First-principles data

We ran PBEsol on r²SCAN geometries on a palladium-on-nitrogen substitution (Pd_N) in molybdenum nitride Mo2N [#141] (remark: not checked against measurements; the host's order may not be its lowest; the perfect host can distort, which makes this less sure) and found that its solution energy (against bulk Pd and N2) is 6.32 eV.

When an Sn atom dissolved interstitially in amorphous Ta3N5 (charge state +3, E_F at midgap, averaged over the lowest-energy site of each cell) is calculated with DD-PBE0 on r²SCAN geometries (remark: not checked against measurements; a learned potential made the glass; charge or spin leaves the guest in some cells; an electronic state is unsure), the solution energy (against a free Sn atom) is -3.86 eV.

When an Mn atom dissolved interstitially in amorphous Al2O3 (charge state +1, E_F at midgap, averaged over the lowest-energy site of each cell) is calculated with r²SCAN+rVV10 on r²SCAN geometries (remark: not checked against measurements; a learned potential made the glass; charge or spin leaves the guest in some cells), the solution energy (against bulk Mn) is 0.98 eV and the solution energy (against a free Mn atom) is -2.48 eV.

When a rhodium-on-nitrogen substitution (Rh_N) in tungsten nitride WN [#221] (chemical potentials bounded by the elemental phases or spontaneous vacancy formation, competing compounds not considered) is calculated with optB86b-vdW on r²SCAN geometries (remark: not checked against measurements), the solution energy (W-rich, Rh from bulk Rh) is 2.72 eV and the solution energy (N-rich, Rh from bulk Rh) is 3.80 eV.